We ran DFT-PBEsol on WSe3 (Im-3) and found that its volume is 21.7 A^3/atom.
When Zr5Zn (P-62m) is calculated with DFT-PBEsol, the volume is 20.9 A^3/atom.